Computed values

According to r2SCAN+rVV10, HgIn<sub>4</sub>Te<sub>2</sub>Se (100) [P2/m, #10] (remark: perhaps lowered by a distortion) has a surface energy per unit area of 0.6 J/m2.

At the evGW0 level, Mg<sub>3</sub>ZnO<sub>4</sub> [C2/m, #12] shows a theoretical band-gap energy of 5.8 eV.

According to r²SCAN, Ca2LaCd2Ge2O8(AsO4) [Ibca] has an atomic volume of 13 Å³/atom.

At the HSE06+D3 level, InAlSe3 [P61] shows a theoretical E<sub>g</sub>^dir of 2.80 eV, a theoretical band gap in the presence of spin-orbit coupling of 2.59 eV, a crystal density of 4.96 g/cc and an E<sub>hull</sub> (compound itself excluded from the hull) of -3 meV per atom.

At the r²SCAN level, Sc<sub>3</sub>C<sub>2</sub>Cl [P6<sub>3</sub>/mmc, #194] shows a crystal density of 3.59 g/cc, an E<sub>hull</sub> (compound itself excluded from the hull) of -65 meV per atom and an E<sub>coh</sub> of 5.97 eV/atom.

At the r²SCAN level, BiSc<sub>3</sub>(BO<sub>3</sub>)<sub>4</sub> [C2/c, #15] shows an atomic volume of 11 Å³/atom.

At the r2SCAN+U level, a neutral Ni vacancy in MgNi4O5 [P63/mmc] (Ni-rich) shows an energy of formation of 3.6 eV.

According to r²SCAN, Zn<sub>2</sub>GaO<sub>2</sub>N [Cmc2<sub>1</sub>, #36] has a STH level depth of 0.45 eV and a hole self-trapping energy of 0.08 eV.

At the r²SCAN level, Ag<sub>5</sub>Nb<sub>4</sub>O<sub>12</sub> [C2/m, #12] shows an atomic volume of 15 Å³/atom.

According to r²SCAN, barium digermanate (BaGe<sub>2</sub>O<sub>5</sub>) [Cmce, #64] has a crystal density of 6.13 g/cc, an E<sub>hull</sub> (compound itself excluded from the hull) of 29 meV per atom and an E<sub>coh</sub> of 5.24 eV/atom.

According to r²SCAN, CdSe<sub>3</sub>I<sub>2</sub> [P-1, #2] has a theoretical band-gap energy of 2.0 eV.

According to HSE, Zr<sub>2</sub>TiO<sub>6</sub> [P321, #150] has a theoretical E<sub>g</sub>^dir of 4.98 eV.

At the r²SCAN level, gadolinium(III) oxide (Gd<sub>2</sub>O<sub>3</sub>) [P6<sub>3</sub>mc, #186] shows a maximum local magnetic moment of 6.84 μ_B, a volume magnetization μ<sub>0M</sub> of 0.00 T and an energy of the lowest non-ferromagnetic order relative to the ferromagnetic state of -5 meV per magnetic atom.

As measured, MoO3 (Pnma) has a formation enthalpy of -180 kcal/mol. At the r2SCAN+U level, molybdic oxide (MoO<sub>3</sub>) [P-42<sub>1</sub>c, #114] shows an enthalpy of formation of -1.9 eV/atom.

At the r²SCAN level, TaGa2Al [I-4m2] shows a bulk modulus B<sub>0</sub> of 146 GPa.

According to GGA-PBEsol, La<sub>2</sub>NiBi [Pnma, #62] has a crystal density of 8.18 g/cc, an E<sub>hull</sub> (compound itself excluded from the hull) of 0 meV per atom and an electronic DOS g(E<sub>F</sub>) of 1.06 per eV per atom.

According to r²SCAN, Ra<sub>2</sub>Hf<sub>6</sub>N<sub>9</sub> [P2<sub>1</sub>/c, #14] has a net magnetic moment μ of 0.0 μ_B/atom.

According to r²SCAN, the (001) surface of GaAl2Sb3 [I-4m2] has a surface energy per unit area of 0.7 J/m2.

At the r2SCANh level, Ba<sub>6</sub>SrPtSn<sub>8</sub>O<sub>24</sub> [Amm2, #38] shows an atomic volume of 14 Å³/atom.

According to r²SCAN, Ag<sub>3</sub>Ta<sub>4</sub>S<sub>8</sub> [P6<sub>3</sub>mc, #186] has a bulk modulus B<sub>0</sub> of 91 GPa.

At the r²SCAN level, Pd2Hg2PbTe [Cmcm] shows a crystal density of 11.23 g/cc, an E<sub>hull</sub> (compound itself excluded from the hull) of 123 meV per atom, an E<sub>coh</sub> of 2.56 eV/atom and an electronic DOS g(E<sub>F</sub>) of 0.26 per eV per atom.

At the LDA level, NaSc7Zr2N10 [R3m] shows a net magnetic moment μ of 0.0 μ_B/atom.

At the r2SCAN+rVV10 level, MnSnSb<sub>2</sub> [I-42d, #122] shows a bulk modulus B<sub>0</sub> of 45 GPa.

At the r²SCAN level, Ac<sub>2</sub>HfS<sub>5</sub> (110) [Pnma, #62] shows a surface energy per unit area of 0.7 J/m2.

According to GGA-PBEsol, Ni<sub>3</sub>Be<sub>2</sub> [R-3m, #166] has a bulk modulus B<sub>0</sub> of 205 GPa.

According to HSE, Mg<sub>2</sub>NiO<sub>3</sub> [P4/mmm, #123] has a net magnetic moment μ of 0.0 μ_B/atom.

At the r²SCAN level, SnGeF<sub>6</sub> [R-3, #148] shows a net magnetic moment μ of 0.0 μ_B/atom.

At the r2SCAN+rVV10 level, strontium oxyorthosilicate (Sr<sub>3</sub>SiO<sub>5</sub>) [P4/ncc, #130] shows a net magnetic moment μ of 0.0 μ_B/atom.

At the r²SCAN level, the (010) surface of Cu2GeS3 [Imm2] shows a vacuum work function of 4.8 eV.

At the r²SCAN level, CaNi<sub>2</sub>In<sub>2</sub> [C2/m, #12] shows a crystal density of 6.41 g/cc, an E<sub>hull</sub> (compound itself excluded from the hull) of 65 meV per atom, an E<sub>coh</sub> of 3.52 eV/atom and an electronic DOS g(E<sub>F</sub>) of 0.59 per eV per atom.

According to r²SCAN, NiZn<sub>3</sub> (21-30) [P6<sub>3</sub>/mmc, #194] (ISPIN = 1) has a surface energy per unit area of 1.2 J/m2.

At the r2SCAN+rVV10 level, InHf3S6 [R-3m] shows an enthalpy of formation of -1.6 eV/atom.